amorphous In-Zn-O with In:Zn = 2:1, Zn atom (bonded to 5 O; 3.34 Å from the defect) at an O vacancy (charge 0; the missing O was bonded to 3 In; nearest metals In at 1.7 Å, In at 2.3 Å, In at 2.5 Å, In at 3.0 Å and In at 3.2 Å); HSE06 on r2SCAN geometries (remark: such values missed their lab check; a learned potential made the glass; the structure isn't a minimum in HSE06; the sign means little, as η is near 1); zinc-67 quadrupolar coupling C_Q: -20.4 MHz
amorphous Ga-Zn-O with Ga:Zn = 5:1, Zn atom (bonded to 4 O; 3.52 Å from the defect) at an O vacancy with one H 2.1 Å away (charge -1; as H on metal; the missing O was bonded to 3 Ga; the metals nearest to the vacant site are Ga at 1.5 Å, Ga at 1.7 Å, Ga at 2.5 Å, Ga at 3.5 Å and Zn at 3.5 Å); r2SCAN meta-GGA (remark: such values missed their lab check; a learned potential made the glass; metals trap two of the electrons); zinc-67 quadrupolar coupling C_Q: 41.1 MHz; quadrupolar asymmetry parameter ηQ: 0.60
amorphous multicomponent oxide with In, Ga and Zn cations in a mole ratio of 3:2:1, Zn atom (bonded to 4 O at 1.97 to 2.01 Å), sample 7, generated by quenching, no defect introduced; r2SCAN with semicore states (remark: such values missed their lab check; a learned potential made the glass; the sign means little, as η is near 1); zinc-67 quadrupolar coupling C_Q: -17.8 MHz
amorphous multicomponent oxide with In, Ga and Zn cations in a mole ratio of 2:1:2, Zn atom (bonded to 4 O; 3.76 Å from the defect) at an O vacancy holding one H (charge +1; as H on metal; the missing O was bonded to 1 In and 3 Zn; nearest metals Zn at 1.9 Å, Zn at 2.3 Å, Zn at 2.5 Å, In at 2.8 Å and Zn at 3.8 Å); HSE06 on r2SCAN geometries (remark: such values missed their lab check; a learned potential made the glass; the sign means little, as η is near 1); zinc-67 quadrupolar coupling C_Q: 21.8 MHz
amorphous In-Ga-Zn oxide (In:Ga:Zn = 5:1:6), Zn atom (bonded to 3 O and 1 H; to 4 O without the defect; 1.65 Å from the defect) at an O vacancy holding one H (charge -1; as H on metal; the missing O was bonded to 1 In and 2 Zn; nearest metals Zn at 1.9 Å, Zn at 2.0 Å, In at 2.4 Å, In at 2.7 Å and Zn at 2.8 Å); r2SCAN meta-GGA (remark: such values missed their lab check; a learned potential made the glass; metals trap two of the electrons, and in HSE06 such forms are almost never as stable as charge +1); zinc-67 quadrupolar coupling C_Q: -11.1 MHz; quadrupolar asymmetry parameter ηQ: 0.49
amorphous Ga-Zn-O with Ga:Zn = 1:5, Zn atom (with a share of the trapped electrons; neighbours O at 1.97, 2.02 and 2.02 Å; nearest metal Zn at 2.32 Å; 2.17 Å from the defect) at an O vacancy holding one H (charge -1; as H on metal; the missing O was bonded to 5 Zn; nearest metals Zn at 2.0 Å, Zn at 2.0 Å, Zn at 2.2 Å, Zn at 2.4 Å and Zn at 2.5 Å); HSE06 on r2SCAN geometries (remark: such values missed their lab check; a learned potential made the glass; it may ionize in a larger cell; metals trap two of the electrons, and in HSE06 such forms are almost never as stable as charge +1); zinc-67 quadrupolar coupling C_Q: -12.2 MHz; quadrupolar asymmetry parameter ηQ: 0.81
amorphous InGaZnO4 (cooled at 3 K/ps), Zn atom (neighbours O at 1.97, 2.03 and 2.05 Å; H at 1.62 Å; nearest metal Zn at 2.77 Å; 1.62 Å from the defect) at an O vacancy with one H 2.2 Å away (charge -1; as H on metal; the missing O was bonded to 2 Ga and 1 Zn; the metals nearest to the vacant site are Ga at 1.6 Å, Ga at 1.6 Å, Zn at 2.1 Å, Ga at 3.2 Å and Zn at 3.4 Å); HSE06 on r2SCAN geometries (remark: such values missed their lab check; a learned potential made the glass; metals trap two of the electrons, and in HSE06 such forms are almost never as stable as charge +1); zinc-67 quadrupolar coupling C_Q: -23.1 MHz; quadrupolar asymmetry parameter ηQ: 0.67
amorphous multicomponent oxide with In, Ga and Zn cations in a mole ratio of 3:1:1, Zn atom (bonded to 4 O; 3.73 Å from the defect) at interstitial H (charge -1; as a hydroxyl; nearest metals Ga at 2.4 Å, Ga at 2.4 Å, In at 3.0 Å, In at 3.0 Å and Zn at 3.3 Å); HSE06 on r2SCAN geometries (remark: such values missed their lab check; a learned potential made the glass; metals trap two of the electrons, and in HSE06 such forms are almost never as stable as charge +1; includes a lasting rearrangement of the glass); zinc-67 quadrupolar coupling C_Q: -13.3 MHz
amorphous multicomponent oxide with In, Ga and Zn cations in a mole ratio of 4:1:1, Zn atom (bonded to 3 O; to 4 O without the defect; 1.69 Å from the defect) at an O vacancy (charge 0; the missing O was bonded to 2 In, 1 Ga and 1 Zn; nearest metals Zn at 1.7 Å, Ga at 1.7 Å, In at 2.4 Å, In at 2.4 Å and Ga at 3.3 Å); r2SCAN meta-GGA (remark: such values missed their lab check; a learned potential made the glass; the sign means little, as η is near 1); zinc-67 quadrupolar coupling C_Q: 20.4 MHz; quadrupolar asymmetry parameter ηQ: 0.95
amorphous Ga-Zn-O with Ga:Zn = 1:1, Zn atom (bonded to 4 O; 3.89 Å from the defect) at an O vacancy with one H 2.2 Å away (charge -1; as H on metal; the missing O was bonded to 2 Ga and 2 Zn; the metals nearest to the vacant site are Ga at 1.4 Å, Ga at 1.6 Å, Zn at 2.1 Å, Zn at 2.6 Å and Zn at 2.7 Å); HSE06 on r2SCAN geometries (remark: such values missed their lab check; a learned potential made the glass; metals trap two of the electrons); zinc-67 quadrupolar coupling C_Q: 34.9 MHz
amorphous In-Zn-O with In:Zn = 1:5, Zn atom (bonded to 4 O at 1.90 to 2.02 Å), sample 6, generated by quenching, no defect introduced; r2SCAN with semicore states (remark: such values missed their lab check; a learned potential made the glass); zinc-67 quadrupolar coupling C_Q: 20.6 MHz
amorphous Ga-Zn-O with Ga:Zn = 1:2, Zn atom (bonded to 4 O at 1.96 to 2.03 Å), sample 4, generated by quenching, no defect introduced; LAK on r2SCAN geometries (remark: such values missed their lab check; a learned potential made the glass); zinc-67 quadrupolar coupling C_Q: -13.7 MHz
amorphous multicomponent oxide with In, Ga and Zn cations in a mole ratio of 1:3:6, Zn atom (bonded to 4 O; 3.79 Å from the defect) at an O vacancy holding two H (charge +2; as one H on metal and a hydroxyl; the missing O was bonded to 1 Ga and 3 Zn; nearest metals Ga at 1.6 Å, Zn at 2.1 Å, Zn at 2.1 Å, Zn at 2.6 Å and In at 3.4 Å); HSE06 on r2SCAN geometries (remark: such values missed their lab check; a learned potential made the glass); zinc-67 quadrupolar coupling C_Q: 14.2 MHz
amorphous In-Ga-Zn oxide (In:Ga:Zn = 3:1:2), Zn atom (bonded to 4 O; 2.81 Å from the defect) at an O vacancy (charge +2; the missing O was bonded to 2 In, 1 Ga and 1 Zn; nearest metals In at 2.0 Å, Ga at 2.1 Å, In at 2.6 Å, Zn at 2.8 Å and Zn at 3.2 Å); LAK on r2SCAN geometries (remark: such values missed their lab check; a learned potential made the glass; includes a lasting rearrangement of the glass); zinc-67 quadrupolar coupling C_Q: 38.0 MHz
amorphous In-Ga-Zn oxide (In:Ga:Zn = 1:1:2), Zn atom (bonded to 4 O; 2.59 Å from the defect) at interstitial H (charge +1; as a hydroxyl; nearest metals Ga at 2.5 Å, Zn at 2.6 Å, Ga at 2.7 Å, In at 2.7 Å and In at 2.8 Å); HSE06 on r2SCAN geometries (remark: such values missed their lab check; a learned potential made the glass; includes a lasting rearrangement of the glass); zinc-67 quadrupolar coupling C_Q: -24.7 MHz
amorphous multicomponent oxide with In, Ga and Zn cations in a mole ratio of 2:1:3, Zn atom (bonded to 4 O; 3.70 Å from the defect) at an O vacancy (charge 0; the missing O was bonded to 2 In and 2 Zn; nearest metals In at 1.6 Å, Zn at 1.8 Å, In at 2.3 Å, Zn at 2.5 Å and Zn at 3.4 Å); LAK on r2SCAN geometries (remark: such values missed their lab check; a learned potential made the glass); zinc-67 quadrupolar coupling C_Q: 18.2 MHz
amorphous Ga-Zn-O with Ga:Zn = 2:1, Zn atom (bonded to 4 O; 3.94 Å from the defect) at interstitial H (charge -1; as a hydroxyl; nearest metals Zn at 2.3 Å, Ga at 2.4 Å, Ga at 2.5 Å, Zn at 2.6 Å and Ga at 3.3 Å); LAK on r2SCAN geometries (remark: such values missed their lab check; a learned potential made the glass; it may ionize in a larger cell; metals trap two of the electrons; the sign means little, as η is near 1); zinc-67 quadrupolar coupling C_Q: 8.6 MHz
amorphous multicomponent oxide with In, Ga and Zn cations in a mole ratio of 5:1:3, Zn atom (bonded to 5 O; 2.53 Å from the defect) at interstitial H (charge -1; as H on metal; nearest metals In at 1.8 Å, In at 2.0 Å, Zn at 2.5 Å, Zn at 2.7 Å and In at 2.9 Å); r2SCAN meta-GGA (remark: such values missed their lab check; a learned potential made the glass; usually not the lowest form at this charge); zinc-67 quadrupolar coupling C_Q: -12.9 MHz; quadrupolar asymmetry parameter ηQ: 0.53
amorphous In-Zn-O with In:Zn = 1:3, Zn atom (bonded to 4 O; 3.42 Å from the defect) at an O vacancy (charge 0; the missing O was bonded to 2 In and 1 Zn; nearest metals In at 2.0 Å, In at 2.1 Å, Zn at 2.6 Å, Zn at 2.8 Å and Zn at 3.4 Å); LAK on r2SCAN geometries (remark: such values missed their lab check; a learned potential made the glass; it may ionize in a larger cell); zinc-67 quadrupolar coupling C_Q: 18.4 MHz
amorphous multicomponent oxide with In, Ga and Zn cations in a mole ratio of 1:4:1, Zn atom (bonded to 5 O at 1.94 to 2.39 Å), sample 8, generated by quenching, no defect introduced; r2SCAN with semicore states (remark: such values missed their lab check; a learned potential made the glass); zinc-67 quadrupolar coupling C_Q: -18.5 MHz
amorphous multicomponent oxide with In, Ga and Zn cations in a mole ratio of 1:1:4, Zn atom (neighbours O at 1.97, 2.00 and 2.00 Å; H at 1.67 Å; nearest metal Zn at 3.02 Å; 1.67 Å from the defect) at an O vacancy holding two H (charge 0; as two H on metals; the missing O was bonded to 2 In and 2 Zn; nearest metals In at 2.0 Å, Zn at 2.1 Å, Zn at 2.2 Å, In at 2.9 Å and Ga at 3.1 Å); r2SCAN meta-GGA (remark: such values missed their lab check; a learned potential made the glass); zinc-67 quadrupolar coupling C_Q: 16.2 MHz; quadrupolar asymmetry parameter ηQ: 0.87
amorphous multicomponent oxide with In, Ga and Zn cations in a mole ratio of 1:2:1, Zn atom (bonded to 4 O at 1.92 to 2.03 Å), sample 8, generated by quenching, no defect introduced; r2SCAN with semicore states (remark: such values missed their lab check; a learned potential made the glass; the sign means little, as η is near 1); zinc-67 quadrupolar coupling C_Q: -18.0 MHz